Formula  Space group  System  Theory  Remark  Result  experiment
triclinic CaSb₂F₁₂  P1̄  conduction-band electrons  HSE06 + SOC  -  S at carrier concentration 1e+18 cm⁻³ and T = 600 K -562 μV K⁻¹; S at carrier concentration 1e+19 cm⁻³ and T = 600 K -365 μV K⁻¹; S at carrier concentration 1e+20 cm⁻³ and T = 600 K -179 μV K⁻¹; S at carrier concentration 1e+21 cm⁻³ and T = 600 K -46 μV K⁻¹  -
monoclinic Ba₂Cu₂Te₂S  C2/m  -  r²SCAN+rVV10  -  mass-specific isochoric heat capacity at 298 K 0.246 kJ/(kg K)  -
tetragonal MgV₂O₄  I4₁/a  -  PBEsol+U  -  highest polar LO phonon frequency 696 cm⁻¹  -
AgZnGaS3  Cm  -  HSE06  -  ε∞ 5.60; optical refractive index 2.37; birefringence Δn 0.045; sub-gap reflectivity R 0.165; αe 18.1 Å³ per formula unit  -
tetragonal Ag₂InAlSe₄  I4̄  -  r2SCAN  signs depend on the cell's orientation  SHG coefficient d14 27.5 pm/V; SHG coefficient d31 -19.5 pm/V  -
orthorhombic SrYAgSe₂S  Cmcm  -  r2SCAN  -  ε∞ 6.40; vibrational part of the static dielectric constant 10.1; optical refractive index 2.53; birefringence Δn 0.117; sub-gap reflectivity R 0.188; αe 22.7 Å³ per formula unit  -
tetragonal Li₄UO₅  I4/m  -  r2SCAN  -  E above hull 0.0 meV atom⁻¹; E_coh per atom 5.31 eV per atom; mass per unit volume 5.78 g/cc; SOC-corrected formation energy -2.736 eV per atom  formation enthalpy = -2639.4 kJ/mol (298.15 K, solution calorimetry)
orthorhombic Rb₂CoS₂  Ibam  -  r²SCAN+rVV10  -  rms displacement u_rms of Rb along [100] at T = 298 K 0.150 Å; Rb rms displacement from equilibrium along b, ⟨u_b²⟩^(1/2), at 298 K 0.155 Å; 298 K rms displacement ⟨u_c²⟩^(1/2) of rubidium atoms 0.144 Å; rms displacement u_rms of Co along [100] at T = 298 K 0.123 Å; Co rms displacement from equilibrium along b, ⟨u_b²⟩^(1/2), at 298 K 0.132 Å; 298 K rms displacement ⟨u_c²⟩^(1/2) of cobalt atoms 0.116 Å  -
hexagonal LaAuGe  P6₃mc  -  r2SCAN  -  ħω_p 1.5 eV; ⟨v_F²⟩^(1/2) 0.32 ×10⁶ m/s; electron–phonon coupling-weighted log-average phonon energy ħω_log 9.1 meV; coupling-weighted RMS phonon energy 12 meV; λ⟨(ħω)²⟩ 36 meV²; λ-weighted median phonon energy 9.3 meV  -
CaC2O4·3H2O  P-1  -  r²SCAN+rVV10  -  upper limit of the phonon spectrum 3632 cm⁻¹; maximum longitudinal phonon frequency at the Gamma point 3632 cm⁻¹; phonon band centre 964 cm⁻¹; θD (from mean phonon frequency) 1850 K; width of the widest forbidden frequency range between phonon bands 1445 cm⁻¹; ZPE 179.4 meV atom⁻¹  -
Sr2Nb2O7  C2/m  holes  HSE06 + SOC  -  S at carrier concentration 1e+18 cm⁻³ and T = 600 K 738 μV K⁻¹; S at carrier concentration 1e+19 cm⁻³ and T = 600 K 540 μV K⁻¹; S at carrier concentration 1e+20 cm⁻³ and T = 600 K 345 μV K⁻¹; S at carrier concentration 1e+21 cm⁻³ and T = 600 K 171 μV K⁻¹  -
La3BiTe3  R-3  electrons  r²SCAN + SOC  The undoped crystal's own electrons and holes change the coefficient by 10 μV/K or more up to 10¹⁹ per cm³ at 600 K and up to 10²⁰ at 900 K, and the second set's often at heavier doping and lower temperature too. Those values hang on the gap, and on giving electrons and holes the same relaxation time. r2SCAN usually makes a gap too narrow. HSE06 gives these bands a gap of 0.49 eV  S at carrier concentration 1e+18 cm⁻³ and T = 300 K -456 μV K⁻¹; S at carrier concentration 1e+19 cm⁻³ and T = 300 K -264 μV K⁻¹; S at carrier concentration 1e+20 cm⁻³ and T = 300 K -106 μV K⁻¹; S at carrier concentration 1e+21 cm⁻³ and T = 300 K -35 μV K⁻¹  -
orthorhombic Pt₂NiGe  Fmmm  -  r2SCAN  -  pressure derivative of the highest mode frequency 2.1 cm-1/GPa; Grueneisen coefficient of the highest-lying vibrational mode 1.77; minimum mode Grüneisen parameter for frequencies at or above 50 cm-1 1.5; volumetric elastic modulus 211 GPa  -
rhombohedral LiScS₂  R3̄m  -  r2SCAN  -  highest polar LO phonon frequency 404 cm⁻¹  -
CdCl2-type nickelous chloride  -  for T = 600 K  r²SCAN+U+rVV10  -  median group velocity vg of the heat carriers in the most thermally resistive direction 1.6 km s⁻¹; median τ of heat-carrying phonons along the direction of lowest κ 11 ps  -
monoclinic Ba₅Bi₂O₁₀  Cc  -  r2SCAN  -  frequency of the most intense Raman mode 624 cm⁻¹; percent of the area under the Raman spectrum due to the strongest band 31; Raman efficiency of the strongest peak 960 ×10⁻⁹ per cm per sr; total Raman scattering efficiency 3200 ×10⁻⁹ per cm per sr; isotropic average of the electronic dielectric tensor 4.10  -